First-principles data

DFT-r2SCAN predicts that the (110) face of orthorhombic manganese cobalt oxide (MnCoO₄) [Imma, #74] (4.0 Å thin film) (remark: doubtful) has a maximum local spin moment of 2.425 Bohr magnetons.
DFT-r2SCAN predicts that the (112̄0) face of trigonal cesium iron fluoride (Cs₂FeF₆) [P3̄m1, #164] (6.1 Å thin film) has a maximum local spin moment of 3.245 Bohr magnetons.
DFT-PBEsol gives the (110) surface of V2Au3 [P4/nmm] (4.6 Å film) (remark: not the ground state) a maximum local spin moment of 1.830 Bohr magnetons.
B3PW91 gives monoclinic CoCu₂O₅Si [C2/m, #12] (remark: doubtful) a maximum local spin moment of 2.709 Bohr magnetons.
DFT-PBEsol predicts that neutral antisite vanadium on the strontium sublattice in monoclinic strontium aluminum vanadium oxide (SrAlVO₅) [C2/c, #15] (32-atom supercell) (remark: doubtful: two programs disagree under PBEsol) has a maximum local spin moment of 1.912 Bohr magnetons.
DFT (LDA) predicts that the (112̄0) face of trigonal barium rhodium bismuth oxide (BaRhBiO₆) [P312, #149] (10.8 Å thin film) has a maximum local spin moment of 0.602 Bohr magnetons.
DFT-r2SCAN predicts that a gallium substitutional on silicon in monoclinic Ba₂S₄Si [P2₁/m, #11] (substituted fraction x = 1/4) has a maximum local spin moment of 0.224 Bohr magnetons.
DFT-HSE06 predicts that tetragonal Sc-Hf-Ru-Co compound ScHfRuCo [P4mm, #99] (remark: doubtful) has a maximum local spin moment of 1.394 Bohr magnetons.
DFT-r2SCAN gives Rb3CrH6 [Fm-3m] a maximum local spin moment of 2.091 Bohr magnetons.
DFT-HSE06 predicts that the (101̄0) face of trigonal lithium thallium titanium chloride (LiTl₂TiCl₆) [P3̄m1, #164] (17.8 Å thin film) has a maximum local spin moment of 0.860 Bohr magnetons.
DFT-r2SCAN gives the (010) face of orthorhombic barium molybdenum fluoride (BaMo₂F₈) [Immm, #71] (12.5 Å thin film) (remark: not the ground state) a maximum local spin moment of 1.931 Bohr magnetons.
HISS predicts that a tetragonal Fe-Co compound Fe₅Co₃(100) slab [I4/mmm, #139] (4.0 Å thin film) has a maximum local spin moment of 3.267 Bohr magnetons.
LAK predicts that the (001) surface of CrSi2 [Fddd] (10.5 Å film) has a maximum local spin moment of 2.183 Bohr magnetons.
DFT-PBEsol predicts that the (010) face of monoclinic strontium uranium copper sulfide (Sr₂UCu₂S₅) [C2/m, #12] (7.8 Å thin film) has a maximum local spin moment of 2.108 Bohr magnetons.
DFT-PBEsol gives Ru substituting for Ti in LiNbO3-type MgTiO3 [R3c] (1 in 8) (remark: doubtful: differences from other cells or methods may come from unequal k-meshes, smearings or other settings) a maximum local spin moment of 1.164 Bohr magnetons.
MGGAC gives rhombohedral Ta-Cr-Co compound Ta₈CrCo₁₅ [R3̄m, #166] (remark: doubtful) a maximum local spin moment of 1.536 Bohr magnetons.